compound & space group & case & method & distance from N to its nearest atom (in the bulk, charge +1) [Å] & Löwdin charge of N (in the bulk, charge +1) [e] \\
\hline
SiC & F$\bar{4}$3m, No. 216 & substitutional N on the C site at the Si-core 30° Shockley partial, Burgers vector 1/6⟨112⟩, line along ⟨110⟩, glide plane (111), core structure: glide set, with its core atoms paired along the line, one defect per 12.3 Å of line & DFT-r2SCAN & 1.91 & -0.86 \\